Simulation summary

compound & space group & system & theory & remark & result & expt. \\
\hline
YbZn$_{11}$ & I4$_{1}$/amd & Au substituting for Zn (site 1 of 3), 1 out of 22 & MS1 & doubtful: it includes the strain energy of another functional's geometry & substitution energy -0.74 eV & - \\
Fe$_{2}$CoPt$_{3}$ & P4/mmm & - & PBEsol+SOC & - & DOS near E$_{F}$ (about ±0.4 eV) 0.969 states/eV per atom; maximum spin magnetic moment on a single atom 2.865 Bohr magnetons; maximum magnitude of the site-projected orbital moment 0.095 Bohr magnetons & - \\
V$_{2}$O$_{3}$ & R$\bar{3}$ & - & HSE03 & - & net magnetic moment μ 0.80 μ_B/atom & - \\
halite (NaCl) & - & (001)-oriented surface, film thickness 11.2 Å & PBEsol+D3(BJ) & - & calculated band-gap energy 5.18 eV & bulk NaCl (rocksalt, Fm-3m): band gap = 8.4 eV (80 K, direct, Γ15(3/2)-Γ1 interband threshold, optical absorption) \\